Relaxed structures from a DFT study of C on N's site at the threading mixed (a+c) dislocation in AlN (P63mc)

They can include metastable forms and reference structures, such as a clean host or a free molecule. Learned potentials proposed many of the starting structures, and made any amorphous part.

The defect in the dipole's cell (Al336CN335, charge -1), relaxed in r2SCAN:
672
Lattice="18.421 -18.8895 1.8583 18.7425 18.8895 -2.6399 0 0 9.9566" pbc="T T T"
N 16.714 11.744 -1.475
N 22.893 11.658 -1.55
Al 27.491 7.231 -1.405
N 19.831 11.7 -1.431
N 15.336 14.52 -1.37
Al 25.939 9.852 -1.269
N 18.473 14.425 -1.257
N 21.555 14.379 -1.287
Al 24.434 7.209 -1.08
Al 13.509 9.938 -1.139
Al 26.068 4.58 -1.044
Al 15.114 7.204 -0.994
Al 22.873 9.874 -1.002
Al 24.459 12.52 -1.022
N 20.382 17.101 -0.986
N 17.301 17.164 -0.986
Al 18.259 7.217 -0.883
Al 21.366 7.205 -0.911
Al 16.654 9.927 -0.942
Al 19.784 9.899 -0.894
Al 15.141 12.673 -0.942
Al 27.882 2.026 -0.778
Al 16.835 4.516 -0.793
Al 19.957 4.521 -0.766
Al 23.034 4.523 -0.841
Al 18.297 12.608 -0.802
Al 21.402 12.572 -0.828
Al 34.473 0.978 -0.663
Al 31.382 1.253 -0.704
Al 24.838 1.854 -0.674
Al 18.679 1.82 -0.573
Al 21.764 1.821 -0.599
Al 16.948 15.339 -0.618
Al 20.062 15.286 -0.586
Al 29.567 -0.508 -0.545
Al 23.585 -0.878 -0.378
Al 26.652 -0.797 -0.394
N 31.873 4.673 -0.297
Al 18.891 18.011 -0.288
Al 25.461 -3.564 -0.108
Al 9.436 0.451 -0.072
Al 33.413 3.7 -0.1
N 7.094 4.413 -0.013
C 30.515 -4.215 0.128
Al 28.672 -3.46 0.129
Al 6.545 0.775 0.052
Al 3.485 0.865 0.055
Al 27.21 -6.235 0.19
Al 13.18 -3.685 0.24
N 28.998 4.625 0.339
N 8.837 7.098 0.31
Al 5.428 3.536 0.387
N 10.377 4.268 0.488
N 27.446 7.243 0.474
N 10.408 9.91 0.469
Al 30.392 -6.127 0.586
N 8.717 -4.671 0.634
Al 8.618 3.434 0.604
N 25.901 9.877 0.616
Al 11.77 -6.378 0.713
Al 30.567 3.823 0.743
Al 7.197 6.209 0.705
N 11.968 7.113 0.662
N 7.172 -7.279 0.792
N 26.054 4.559 0.836
N 24.415 7.211 0.807
N 13.529 9.933 0.778
N 32.646 -1.558 0.889
Al 29.026 6.385 0.892
N 15.129 7.189 0.919
N 22.851 9.888 0.89
N 24.413 12.558 0.866
Al 10.259 -9.026 0.98
Al 10.273 -3.884 1.004
N 13.678 4.409 0.97
N 18.269 7.21 1.021
N 21.365 7.202 0.985
Al 27.475 9 1.043
N 16.665 9.926 0.966
N 19.779 9.906 1.005
N 15.157 12.676 0.969
Al 32.197 -3.414 1.074
N 27.923 1.952 1.107
N 16.854 4.494 1.115
N 19.972 4.507 1.134
N 23.042 4.51 1.052
Al 10.365 6.127 1.05
N 18.287 12.623 1.101
N 21.373 12.597 1.069
Al 8.744 -6.42 1.205
N 5.819 -4.577 1.164
N 34.486 1.046 1.243
N 31.389 1.429 1.192
N 24.859 1.829 1.225
Al 11.941 8.977 1.206
N 29.544 -0.535 1.331
N 12.498 1.61 1.333
N 15.604 1.761 1.32
N 18.699 1.801 1.329
N 21.784 1.804 1.302
Al 25.985 6.344 1.31
N 20.019 15.321 1.315
N 16.922 15.366 1.289
Al 27.627 3.742 1.39
Al 13.557 6.26 1.425
Al 24.408 8.984 1.371
Al 13.521 11.782 1.371
N 7.79 -1.972 1.497
N 20.52 -0.907 1.538
N 23.598 -0.897 1.521
N 26.651 -0.828 1.502
Al 12.159 3.44 1.546
Al 22.928 6.307 1.545
Al 15.078 9.023 1.466
Al 22.907 11.653 1.538
N 4.719 -1.837 1.6
N 11.316 -1.335 1.635
N 14.35 -0.997 1.64
N 17.437 -0.919 1.575
Al 34.253 -0.795 1.585
Al 24.615 3.635 1.642
Al 16.714 6.315 1.602
Al 19.838 6.314 1.637
Al 18.219 9.017 1.583
Al 21.33 8.992 1.553
Al 16.687 11.735 1.592
Al 19.824 11.691 1.647
N 18.852 18.053 1.61
N 22.321 -14.389 1.71
N 19.204 -14.34 1.723
Al 7.38 -3.754 1.728
N 22.338 -3.617 1.74
Al 31.311 -0.516 1.718
Al 15.321 3.583 1.723
Al 15.263 14.472 1.677
N 19.243 -3.614 1.761
N 25.458 -3.591 1.799
N 9.41 0.483 1.791
Al 18.45 3.614 1.78
Al 21.548 3.613 1.755
N 33.389 3.789 1.772
Al 18.438 14.398 1.815
Al 21.537 14.357 1.795
Al 18.826 -17.982 1.933
N 16.152 -14.27 1.881
N 20.933 -11.687 1.875
N 24.081 -11.736 1.935
N 22.551 -9.02 1.941
N 20.941 -6.317 1.883
N 24.065 -6.321 1.923
N 16.175 -3.635 1.871
N 6.554 0.815 1.942
Al 23.369 0.919 1.941
Al 26.461 0.998 1.874
Al 29.547 1.345 1.892
N 17.837 -11.645 1.974
N 19.432 -8.992 1.964
N 17.845 -6.309 1.968
Al 4.387 -3.647 1.976
N 28.6 -3.456 2.038
Al 14.126 0.833 2.015
N 3.505 0.895 1.954
Al 17.196 0.898 1.997
Al 20.28 0.907 1.979
Al 33.023 2.007 2.016
N 16.346 -8.98 2.136
N 25.696 -9.028 2.064
N 27.218 -6.264 2.102
N 13.154 -3.761 2.107
Al 17.272 17.122 2.088
Al 20.353 17.072 2.09
Al 20.728 -15.299 2.209
N 14.781 -6.343 2.191
Al 19.018 -1.802 2.215
Al 22.101 -1.8 2.189
Al 25.191 -1.763 2.196
Al 28.271 -1.626 2.194
Al 11.17 0.521 2.179
Al 17.659 -15.263 2.288
N 14.771 -11.609 2.251
Al 15.947 -1.825 2.289
Al 9.48 -1.484 2.332
Al 6.335 -1.021 2.276
Al 3.232 -0.926 2.327
N 5.45 3.571 2.294
Al 22.475 -12.617 2.426
Al 20.816 -4.506 2.384
Al 23.932 -4.496 2.406
Al 12.897 -1.971 2.399
Al 19.374 -12.583 2.451
Al 20.987 -9.902 2.516
N 13.27 -8.976 2.454
Al 19.409 -7.199 2.531
Al 22.512 -7.21 2.501
N 30.41 -6.183 2.511
Al 17.743 -4.507 2.46
N 8.629 3.434 2.493
N 30.424 3.725 2.518
Al 16.319 -12.54 2.642
Al 17.904 -9.88 2.623
Al 24.11 -9.928 2.562
Al 25.654 -7.192 2.606
N 11.719 -6.347 2.592
Al 27.092 -4.412 2.554
Al 8.185 1.592 2.649
N 7.224 6.225 2.615
N 11.73 -11.602 2.673
Al 16.348 -7.204 2.698
Al 14.721 -4.554 2.659
Al 5.103 1.741 2.652
Al 2.018 1.8 2.651
Al 27.25 -9.944 2.759
N 10.147 -3.667 2.774
Al 31.963 4.615 2.816
N 28.96 6.363 2.773
Al 14.843 -9.859 2.884
N 10.209 -9 2.861
Al 28.803 -7.122 2.88
N 27.426 8.98 2.927
Al 13.298 -12.494 3.043
Al 13.3 -7.213 3.016
Al 30.422 -4.291 2.976
N 32.199 -3.399 2.983
Al 7.097 4.376 3.049
N 10.419 6.125 2.973
N 8.691 -6.367 3.083
Al 11.706 -4.559 3.108
N 11.974 8.962 3.123
N 25.929 6.316 3.197
Al 11.791 -9.861 3.271
N 27.524 3.678 3.255
N 13.585 6.243 3.335
N 24.371 8.969 3.26
N 13.551 11.793 3.286
N 12.143 3.448 3.439
N 22.887 6.284 3.44
Al 8.809 7.093 3.371
N 15.096 9.019 3.377
N 21.312 8.985 3.45
N 22.892 11.658 3.428
Al 10.265 -7.254 3.454
N 34.226 -0.755 3.477
N 24.548 3.597 3.534
Al 29.097 4.616 3.454
N 16.711 6.3 3.507
N 19.815 6.296 3.537
N 18.22 9.013 3.487
Al 10.382 9.922 3.534
N 16.708 11.746 3.503
N 19.83 11.7 3.547
N 7.283 -3.669 3.594
N 31.293 -0.508 3.588
N 15.3 3.561 3.63
Al 10.425 4.302 3.574
Al 27.49 7.232 3.573
N 15.307 14.506 3.593
N 18.416 3.589 3.684
N 21.5 3.582 3.654
Al 11.95 7.134 3.722
Al 25.938 9.853 3.709
N 18.465 14.423 3.72
N 21.553 14.378 3.691
N 18.845 -17.945 3.835
Al 8.835 -4.63 3.752
N 23.318 0.882 3.842
N 26.413 0.96 3.775
N 29.515 1.322 3.78
Al 13.5 9.954 3.836
Al 7.22 -7.263 3.889
N 4.324 -3.602 3.868
Al 32.623 -1.654 3.932
N 14.099 0.798 3.911
N 17.16 0.864 3.896
N 20.235 0.874 3.88
N 33.018 2.055 3.895
Al 26.068 4.581 3.934
Al 24.434 7.21 3.898
Al 13.655 4.456 4.031
Al 15.111 7.208 3.984
Al 16.653 9.927 4.037
Al 22.873 9.874 3.976
Al 24.459 12.52 3.956
Al 15.137 12.667 4.04
N 20.379 17.1 3.992
N 17.293 17.159 3.992
N 20.746 -15.27 4.112
N 18.975 -1.836 4.114
N 22.06 -1.833 4.09
N 25.155 -1.799 4.098
N 28.239 -1.665 4.087
N 11.152 0.551 4.054
Al 23.034 4.523 4.137
Al 18.258 7.218 4.095
Al 21.366 7.205 4.068
Al 19.784 9.899 4.084
N 17.667 -15.225 4.183
N 15.905 -1.864 4.185
N 9.424 -1.382 4.235
N 6.28 -0.968 4.179
N 3.182 -0.881 4.228
Al 27.88 2.031 4.201
Al 16.834 4.517 4.185
Al 19.956 4.521 4.212
Al 18.295 12.606 4.177
Al 21.401 12.572 4.15
N 19.375 -12.561 4.347
N 22.487 -12.595 4.329
Al 5.83 -4.601 4.261
N 20.784 -4.529 4.284
N 23.913 -4.519 4.313
N 12.878 -2.025 4.279
Al 34.475 0.981 4.315
Al 31.385 1.259 4.274
Al 24.838 1.854 4.305
N 20.98 -9.894 4.416
N 19.383 -7.208 4.427
N 22.499 -7.218 4.405
N 17.699 -4.534 4.354
Al 29.57 -0.489 4.437
Al 12.5 1.677 4.403
Al 15.589 1.793 4.394
Al 18.679 1.82 4.405
Al 21.765 1.821 4.38
Al 16.943 15.336 4.36
Al 20.059 15.285 4.392
N 16.306 -12.511 4.528
N 17.883 -9.871 4.515
N 24.117 -9.924 4.47
N 25.655 -7.208 4.521
N 14.659 -4.588 4.543
N 27.091 -4.451 4.464
N 8.136 1.653 4.54
Al 17.356 -17.038 4.561
N 16.305 -7.215 4.587
Al 7.736 -2.046 4.596
Al 20.504 -0.889 4.615
Al 23.585 -0.878 4.6
Al 26.651 -0.796 4.589
N 1.977 1.843 4.551
N 5.064 1.787 4.552
N 27.275 -9.956 4.676
Al 4.687 -1.87 4.677
Al 11.286 -1.215 4.73
Al 14.338 -0.954 4.716
Al 17.423 -0.895 4.652
N 31.877 4.678 4.683
Al 18.887 18.009 4.689
Al 19.242 -14.373 4.805
Al 22.342 -14.417 4.784
N 14.806 -9.859 4.77
N 28.822 -7.139 4.798
Al 19.233 -3.597 4.84
Al 22.326 -3.599 4.815
N 13.258 -12.494 4.921
N 13.243 -7.238 4.9
N 30.374 -4.28 4.903
Al 25.452 -3.563 4.878
Al 9.436 0.451 4.906
Al 33.414 3.702 4.879
Al 16.211 -14.311 4.973
Al 20.949 -11.699 4.953
Al 24.077 -11.746 5.004
Al 19.445 -8.989 5.045
Al 22.548 -9.015 5.015
Al 20.936 -6.304 4.961
Al 24.052 -6.303 4.995
N 11.622 -4.638 4.977
Al 16.175 -3.609 4.956
Al 6.545 0.775 5.03
Al 3.485 0.865 5.034
N 7.095 4.415 4.965
Al 17.873 -11.66 5.06
Al 25.679 -9.021 5.132
Al 17.853 -6.296 5.051
Al 28.641 -3.46 5.063
N 11.744 -9.879 5.152
Al 16.375 -8.978 5.225
Al 27.19 -6.237 5.176
Al 13.18 -3.685 5.218
Al 14.828 -11.629 5.344
N 10.207 -7.282 5.334
Al 14.803 -6.323 5.285
N 28.994 4.631 5.315
N 8.839 7.102 5.289
Al 5.428 3.537 5.365
N 10.413 9.922 5.448
Al 13.315 -8.989 5.548
Al 30.359 -6.1 5.515
N 10.377 4.269 5.466
N 27.445 7.245 5.453
N 8.717 -4.671 5.613
Al 8.619 3.435 5.583
N 11.968 7.117 5.64
N 25.9 9.878 5.594
Al 11.77 -6.378 5.692
Al 30.564 3.837 5.715
Al 7.198 6.211 5.684
Al 11.79 -11.629 5.771
N 7.172 -7.278 5.77
N 32.622 -1.566 5.842
N 26.054 4.56 5.815
N 24.415 7.211 5.785
N 13.526 9.945 5.752
N 24.413 12.558 5.844
N 13.678 4.41 5.948
Al 29.025 6.388 5.871
N 15.128 7.192 5.896
N 16.666 9.927 5.944
N 22.851 9.889 5.868
Al 10.258 -9.025 5.958
Al 10.272 -3.884 5.982
Al 32.222 -3.403 6.029
N 23.042 4.511 6.03
Al 10.366 6.129 6.029
N 18.269 7.21 5.999
N 21.364 7.202 5.963
Al 27.475 9.001 6.021
N 19.779 9.906 5.984
N 21.374 12.597 6.047
N 15.163 12.678 5.952
N 5.818 -4.577 6.142
N 27.925 1.956 6.085
N 16.854 4.495 6.092
N 19.972 4.507 6.112
N 18.289 12.623 6.079
Al 8.744 -6.42 6.183
N 34.484 1.038 6.222
N 31.397 1.421 6.172
N 24.859 1.83 6.203
Al 11.942 8.981 6.185
N 29.547 -0.525 6.31
N 12.499 1.61 6.311
N 15.604 1.762 6.298
N 18.699 1.801 6.307
N 21.784 1.804 6.28
Al 25.984 6.345 6.288
Al 24.408 8.984 6.35
N 20.021 15.321 6.292
N 16.927 15.364 6.263
Al 27.627 3.745 6.37
Al 13.557 6.261 6.403
Al 15.077 9.026 6.444
Al 13.523 11.791 6.354
N 17.319 -16.994 6.459
N 7.789 -1.972 6.476
N 20.521 -0.907 6.516
N 23.598 -0.896 6.499
N 26.65 -0.822 6.478
Al 12.159 3.44 6.524
Al 22.928 6.308 6.524
Al 21.33 8.992 6.532
Al 22.908 11.652 6.517
N 4.718 -1.838 6.578
N 11.316 -1.334 6.613
N 14.35 -0.997 6.619
N 17.437 -0.919 6.553
Al 34.244 -0.802 6.56
Al 24.614 3.636 6.62
Al 16.714 6.317 6.58
Al 19.838 6.314 6.615
Al 18.219 9.017 6.562
Al 16.691 11.733 6.574
Al 19.825 11.69 6.626
N 18.851 18.052 6.587
N 22.322 -14.388 6.688
N 19.205 -14.339 6.701
Al 7.379 -3.754 6.706
N 19.243 -3.614 6.74
N 22.34 -3.617 6.719
Al 31.309 -0.513 6.702
Al 15.321 3.583 6.701
Al 21.548 3.613 6.734
Al 15.278 14.47 6.671
N 16.175 -3.635 6.849
N 25.464 -3.587 6.783
N 9.41 0.482 6.769
Al 18.45 3.615 6.758
N 33.391 3.786 6.751
Al 18.442 14.397 6.795
Al 21.538 14.357 6.774
Al 18.826 -17.981 6.911
N 16.153 -14.269 6.859
N 20.934 -11.686 6.853
N 24.081 -11.735 6.914
N 19.433 -8.991 6.942
N 22.552 -9.019 6.919
N 17.845 -6.309 6.946
N 20.941 -6.317 6.861
N 24.068 -6.32 6.901
N 28.618 -3.445 6.937
N 6.553 0.814 6.92
N 3.504 0.895 6.933
Al 23.369 0.92 6.918
Al 26.462 1.001 6.853
Al 29.552 1.355 6.872
N 17.837 -11.644 6.952
N 25.699 -9.024 7.044
Al 4.386 -3.647 6.954
Al 14.126 0.834 6.993
Al 17.196 0.898 6.975
Al 20.281 0.907 6.958
Al 33.024 2.005 6.995
N 16.346 -8.98 7.114
N 27.221 -6.254 7.085
N 13.154 -3.761 7.085
Al 17.273 17.121 7.067
Al 20.353 17.072 7.068
Al 20.728 -15.299 7.187
N 14.772 -11.608 7.229
N 14.781 -6.343 7.169
Al 19.018 -1.802 7.193
Al 22.102 -1.799 7.167
Al 25.193 -1.76 7.176
Al 28.277 -1.63 7.157
Al 11.17 0.521 7.157
Al 17.66 -15.262 7.266
Al 15.947 -1.825 7.267
Al 9.48 -1.484 7.31
Al 6.335 -1.021 7.254
Al 3.23 -0.927 7.305
N 5.45 3.57 7.272
Al 19.375 -12.582 7.429
Al 22.476 -12.616 7.404
N 13.271 -8.975 7.432
N 30.426 -6.123 7.444
Al 17.743 -4.506 7.438
Al 20.817 -4.506 7.363
Al 23.937 -4.494 7.385
Al 12.897 -1.971 7.378
Al 20.988 -9.902 7.495
Al 24.111 -9.926 7.54
Al 19.41 -7.199 7.509
Al 22.514 -7.209 7.48
Al 27.126 -4.395 7.527
N 8.63 3.433 7.471
N 30.422 3.72 7.489
Al 16.32 -12.539 7.62
Al 17.904 -9.88 7.601
Al 25.659 -7.186 7.589
N 11.719 -6.347 7.571
Al 14.721 -4.553 7.637
Al 8.185 1.592 7.627
Al 5.102 1.741 7.63
Al 2.017 1.799 7.629
N 7.224 6.224 7.593
N 11.73 -11.601 7.651
Al 27.254 -9.938 7.738
Al 16.349 -7.204 7.677
N 10.209 -9 7.839
Al 28.818 -7.099 7.849
N 10.147 -3.667 7.752
Al 31.962 4.611 7.793
N 28.961 6.361 7.752
Al 14.844 -9.858 7.863
N 32.231 -3.407 7.899
N 27.426 8.979 7.906
Al 13.299 -12.49 8.022
Al 13.3 -7.213 7.994
Al 7.097 4.376 8.027
N 10.42 6.124 7.951
N 8.691 -6.367 8.062
Al 11.706 -4.559 8.086
N 11.978 8.956 8.102
Al 11.791 -9.86 8.249
Al 30.543 -4.31 8.152
N 27.525 3.676 8.235
N 25.929 6.315 8.175
N 24.371 8.969 8.239
N 13.586 6.24 8.314
Al 8.809 7.092 8.349
N 13.571 11.76 8.269
Al 10.265 -7.253 8.432
N 12.143 3.447 8.417
Al 29.099 4.613 8.434
N 22.888 6.284 8.418
N 15.103 9.01 8.354
N 21.313 8.985 8.428
N 34.219 -0.763 8.452
N 24.548 3.598 8.512
N 16.713 6.298 8.485
N 19.815 6.296 8.515
N 18.222 9.012 8.465
Al 10.387 9.92 8.507
N 7.283 -3.669 8.572
N 31.295 -0.52 8.572
N 15.3 3.56 8.608
N 21.5 3.582 8.633
Al 10.424 4.301 8.552
Al 8.835 -4.63 8.73
N 18.417 3.588 8.662
Al 11.951 7.13 8.701
N 18.844 -17.947 8.813
N 4.324 -3.602 8.846
N 23.317 0.883 8.82
N 26.411 0.962 8.754
N 29.517 1.315 8.76
Al 7.22 -7.262 8.867
Al 32.623 -1.66 8.94
N 14.099 0.798 8.889
N 17.16 0.864 8.874
N 20.235 0.873 8.859
N 33.016 2.05 8.873
N 11.152 0.551 9.033
Al 13.656 4.454 9.01
N 20.746 -15.271 9.09
N 18.975 -1.836 9.092
N 22.06 -1.832 9.068
N 25.152 -1.797 9.077
N 28.226 -1.666 9.051
N 17.667 -15.227 9.161
Al 5.831 -4.6 9.239
N 15.905 -1.864 9.163
N 9.424 -1.382 9.213
N 6.28 -0.968 9.157
N 3.181 -0.881 9.206
N 19.375 -12.561 9.326
N 22.487 -12.595 9.307
N 17.7 -4.534 9.332
N 20.785 -4.529 9.262
N 23.916 -4.519 9.292
N 12.878 -2.025 9.257
N 20.981 -9.894 9.395
N 24.119 -9.924 9.448
N 19.384 -7.208 9.405
N 22.501 -7.218 9.384
N 27.112 -4.439 9.445
Al 12.5 1.676 9.381
Al 15.589 1.793 9.372
Al 17.355 -17.04 9.539
N 16.305 -12.512 9.507
N 17.883 -9.871 9.493
N 25.662 -7.205 9.501
N 14.659 -4.588 9.522
N 8.136 1.653 9.518
N 1.976 1.842 9.529
N 5.063 1.787 9.53
N 16.306 -7.216 9.566
Al 7.736 -2.046 9.574
Al 17.423 -0.895 9.63
Al 20.504 -0.889 9.594
N 27.277 -9.958 9.654
N 14.806 -9.86 9.749
Al 4.687 -1.87 9.655
Al 11.286 -1.215 9.708
Al 14.338 -0.954 9.694
Al 19.242 -14.374 9.783
Al 22.342 -14.417 9.762
N 28.841 -7.146 9.766
Al 19.234 -3.597 9.818
Al 22.329 -3.599 9.792
N 13.257 -12.496 9.9
Al 20.949 -11.699 9.931
N 13.243 -7.238 9.878
Al 20.938 -6.304 9.939
Al 16.176 -3.609 9.934
Al 16.212 -14.312 9.952
Al 17.873 -11.66 10.039
Al 24.077 -11.745 9.982
Al 19.446 -8.989 10.024
Al 22.549 -9.015 9.993
Al 17.853 -6.296 10.03
Al 24.057 -6.302 9.974
N 11.622 -4.638 9.955
N 11.744 -9.879 10.13
Al 25.682 -9.02 10.11
Al 16.375 -8.979 10.203
Al 14.828 -11.631 10.323
N 10.207 -7.282 10.312
Al 14.803 -6.323 10.263
Al 13.315 -8.989 10.527
Al 11.79 -11.63 10.75
N 17.317 -16.996 11.436
